Task: estimate the r²SCAN result for Al3Sc in Pm-3m (L12 structure, in shear on (001) along [110], other stresses relaxed).
Answer: strain along the plane normal under 21% shear 5.7 %

Q: What does r²SCAN give for trinickel silicide in Pm-3m, cubic (L1₂, (111) plane, [11-2] shear direction, other stresses zero) (remark: past the first instability in r2SCAN)?
A: The strain along the plane normal under 7% shear is 0.3 %, the strain along the plane normal under 10.5% shear is 0.7 %, the strain along the plane normal under 14% shear is 1.1 %, the strain along the plane normal under 14.9% shear is 1.2 %, the strain along the plane normal under 15.8% shear is 1.3 % and the strain along the plane normal under 17.5% shear is 1.6 %.

Q: What does r²SCAN give for an ordered alloy with Ge on 1 of 8 In sites in InP in F-43m (neutral In7GeP8 cell of symmetry F-43m, in shear on (111) along [11-2], other stresses relaxed)?
A: The strain along the plane normal under 21% shear is 0.2 %, the strain along the plane normal under 24.5% shear is -0.1 %, the strain along the plane normal under 28% shear is -0.5 %, the strain along the plane normal under 31.5% shear is -1.0 %, the strain along the plane normal under 35% shear is -1.4 % and the strain along the plane normal under 38.5% shear is -1.9 %.

Task: estimate the r²SCAN result for ruthenium monosilicide in Pm-3m, cubic (shear plane (110), shear direction [001], constant isotropic confining pressure 8 GPa, all other stresses relaxed, stress and strain zeroed after pressurization) (remark: past the first instability in r2SCAN).
Answer: strain along the plane normal under 35% shear 9.7 %

Task: estimate the r²SCAN result for lithium tantalate in R3c, rhombohedral (LiNbO3 prototype, isotropic in-plane tensile strain in (11-20), out-of-plane dimension relaxed).
Answer: perpendicular strain ε_⊥ at an in-plane biaxial strain of 0.8% -0.5 %, perpendicular strain ε_⊥ at an in-plane biaxial strain of 2% -1.1 %, perpendicular strain ε_⊥ at an in-plane biaxial strain of 4% -2.1 % and perpendicular strain ε_⊥ at an in-plane biaxial strain of 6% -3.0 %

Q: What does GGA-PBEsol give for nickel in Fm-3m, cubic (under (110)[001] shear, all other stress components relaxed) (remark: past the first instability in PBEsol)?
A: The strain along the plane normal under 32.4% shear is -1.1 %, the strain along the plane normal under 33.2% shear is -1.7 % and the strain along the plane normal under 35% shear is -3.7 %.

Q: What does r²SCAN give for cadmium telluride in F-43m, cubic (biaxial tension, ε_xx = ε_yy, σ_zz = 0, z ⊥ (111))?
A: The perpendicular strain ε_⊥ at an in-plane biaxial strain of 0.8% is -0.7 %, the perpendicular strain ε_⊥ at an in-plane biaxial strain of 2% is -1.6 %, the perpendicular strain ε_⊥ at an in-plane biaxial strain of 4% is -3.1 %, the perpendicular strain ε_⊥ at an in-plane biaxial strain of 6% is -4.5 %, the perpendicular strain ε_⊥ at an in-plane biaxial strain of 8% is -5.7 % and the perpendicular strain ε_⊥ at an in-plane biaxial strain of 10% is -6.9 %.

Q: What does r²SCAN give for germanium telluride in R3m, rhombohedral (polar rhombohedral structure, shear on the (01-1-1) plane along [10-11], other stress components relaxed)?
A: The strain along the plane normal under 1.4% shear is -0.3 %, the strain along the plane normal under 2.4% shear is -0.5 %, the strain along the plane normal under 3% shear is -0.5 %, the strain along the plane normal under 3.5% shear is -0.6 % and the strain along the plane normal under 3.9% shear is -0.6 %.